{"formula": "trigonal SrMg2(PO4)2", "sg": "P-3", "xc": "HSE06 hybrid DFT", "calculated bandgap [eV]": 6.68}